Simulation summary

With r2SCAN+rVV10, we obtain for one Ne atom + pristine 1L-WS2 (1H phase, no substrate) a vibrational zero-point correction to the saddle-point energy for permeation, measured from the free gas of 0.061 eV. Calculations on one N2 molecule on free-standing monolayer h-BN with a triangular nine-atom hole (six B and three N) whose 9 rim atoms each carry one H with r2SCAN+rVV10 (remark: a lower path may be missing) yield a vibrational zero-point correction to the saddle-point energy for permeation, measured from the free gas of 0.019 eV. With r2SCAN+rVV10, we obtain for one Ar atom + pristine 1L-WS2 (1H phase, no substrate) a vibrational zero-point correction to the saddle-point energy for permeation, measured from the free gas of 0.060 eV. With r2SCAN+rVV10, we obtain for one Ne atom on free-standing pristine monolayer 1H-MoS2 a vibrational zero-point correction to the saddle-point energy for permeation, measured from the free gas of 0.064 eV. With r2SCAN+rVV10, we obtain for one He atom on free-standing pristine hexagonal bilayer SiO2 a vibrational zero-point correction to the saddle-point energy for permeation, measured from the free gas of 0.033 eV. With r2SCAN+rVV10, we obtain for one He atom on free-standing monolayer h-BN with a six-atom hole (one ring) whose 6 rim atoms each carry one H a vibrational zero-point correction to the saddle-point energy for permeation, measured from the free gas of 0.048 eV. With r2SCAN+rVV10, we obtain for a single NH3 molecule on pristine unsupported hexagonal BL SiO2 a vibrational zero-point correction to the saddle-point energy for permeation, measured from the free gas of 0.112 eV. With r2SCAN+rVV10, we obtain for a single H2O molecule on freestanding graphene with a pore formed by removing two fused rings (ten carbons) and capping each of the 8 edge atoms with one H a vibrational zero-point correction to the saddle-point energy for permeation, measured from the free gas of 0.049 eV. With r2SCAN+rVV10, we obtain for one Ne atom on free-standing monolayer h-BN with a ten-atom hole (two fused rings) whose 8 rim atoms each carry one H (the relaxed defect's two sides differ, and one is called the upper) a vibrational zero-point correction to the saddle-point energy for permeation, measured from the free gas of 0.019 eV. With r2SCAN+rVV10, we obtain for one Xe atom on free-standing monolayer h-BN with a triangular nine-atom hole (six B and three N) whose 9 rim atoms each carry one H a vibrational zero-point correction to the saddle-point energy for permeation, measured from the free gas of 0.010 eV. Calculations on one He atom on suspended graphene with a hexagonal hexavacancy whose 6 edge carbons are substituted with N with r2SCAN+rVV10 yield a vibrational zero-point correction to the saddle-point energy for permeation, measured from the free gas of 0.025 eV. Calculations on one Kr atom on free-standing monolayer h-BN with a ten-atom hole (two fused rings) whose 8 rim atoms each carry one H (the relaxed defect's two sides differ, and one is called the upper) with r2SCAN+rVV10 yield a vibrational zero-point correction to the saddle-point energy for permeation, measured from the free gas of 0.012 eV. Calculations on one He atom on free-standing monolayer 1H-MoS2 with one Mo vacancy with r2SCAN+rVV10 yield a vibrational zero-point correction to the saddle-point energy for permeation, measured from the free gas of 0.074 eV.